Simulation summary

near-interface In dangling bond back-bonded to two As and two O atoms at Al2O3 on In-terminated InAs(001), distance into InAs from interface 1: 1.0 Å (upper cation-terminated (001) face of InAs, Al2O3 overlayer) by TASK (remark: one site in one model; shallow levels aren't counted) -> stable charge across the gap of InAs 1 e